DFT results

crystal, case, theory, remark, "log10(δD_s / cm³ s⁻¹) at 100 °C across [010], stoichiometric crystal", "log10(δD_s / cm³ s⁻¹) at 300 °C across [010], stoichiometric crystal", "log10(δD_s / cm³ s⁻¹) at 400 °C across [010], stoichiometric crystal"
the Si vacancy on Si/W-terminated C11b WSi2(103), ideal cut, RPBE + transition-state theory with r²SCAN vibrations, the same calculation in r2SCAN missed its lab check on pure metals' adatoms; this ideal face wouldn't be stable in equilibrium; may not be converged with the cell's size, -45.3, -32.6, -29.0